| compound | space group | method | remark | mixing enthalpy with respect to P4/mmm AuAg$_{2}$Sn and P4/mmm CuAg$_{2}$Sn [meV atom⁻¹] |
|---|---|---|---|---|
| Ag$_{6}$Au$_{2}$CuSn$_{3}$ | C2/m | SOGGA | doubtful: the cell and its end members may not have kept one structure | 4.624 |